Simulation summary

[DFT-LDA] AlCuAg (Imm2, no. 44), neutral V_Cu defect, supercell of 27 atoms: density of states within about 0.4 eV of the Fermi level = 0.244 states/eV per atom
[r²SCAN] Hf2Te3S3, sheet (remark: doubtful: this method may have relaxed the cell to another structure than the given one): density of states within about 0.4 eV of the Fermi level = 0.086 states/eV per atom
[GGA-PBE] filled skutterudite Fe4LaP12, Ru_Fe defect, doped with 25% ruthenium: density of states within about 0.4 eV of the Fermi level = 0.252 states/eV per atom
[GFN1-xTB (tight binding)] NbW2MoS8 (P-6m2), neutral S-on-W antisite, 36-atom cell (remark: doubtful: it relaxed to a cell whose proportions differ from the given one's by over 8%): density of states within about 0.4 eV of the Fermi level = 0.358 states/eV per atom